Calculated properties

With DFT (PBEsol), we obtain for the band of the bend of OH bonded to Si (mixed with the Si-O stretch of OH bonded to Si; 2 modes per cell) at the reacting site before the step O-H* + O-HfI3* → (O)2HfI2* + HI (earlier: HfI4 binds at O-H and loses I as HI) on amorphous SiO2 with 4.1 OH per nm² (1.5 nm² cell) (remark: not checked against measurements; one small patch, and a learned potential made the glass; rough, from few k-points) an infrared intensity per cell, sum of the two in-plane polarizations of 500 km/mol.